First-principles data

According to HSE06+BSE, C14H24Ge2 [C2/m] has an Eb^exc of the direct-exciton ground state of 2.415 eV and a BSE refractive index at 589 nm of 1.748.